We ran r2SCAN+rVV10 on a Si atom (bonded to N and H, and to 3 W of the surface) of intact adsorbed SiH3(NiPr2) on clean W(110) (coverage 0.88 × 10¹⁴ cm⁻²) (remark: partly dissociated, with a bond stretched by over 18%; at best metastable, as a reacted form is lower) and found that its interatomic distance between bonded Si and N atoms is 1.70 Å, its interatomic distance between bonded Si and H atoms is 1.70 Å, its shortest Si–W bond length to the surface is 2.49 Å, its longest Si–W bond length to the surface is 2.67 Å and its Δz above the uppermost heavy atom of the adsorbate-free surface is 1.9 Å.